First-principles data

HSE predicts that C10H10N4S (space group P-1) has a calculated minimum direct band gap of 3.21 eV and a calculated Eg (with SOC) of 3.09 eV.
r2SCAN+rVV10 gives PbPmInBr6 (space group P-31c) an E(VB) − E(VB−1) of 0.00 eV.
r²SCAN gives Y₂Pt₉Zn (space group P4/mmm) a R(450 nm) of 66 %, a R(550 nm) of 59 %, a R(633 nm) of 52 % and a R(650 nm) of 51 %.
r²SCAN predicts that Ni₁₂IrPt₃ (space group P4/mmm) has a N(EF) including spin-orbit coupling of 1.27 per eV per atom and an E_coh (SOC) of 4.85 eV/atom.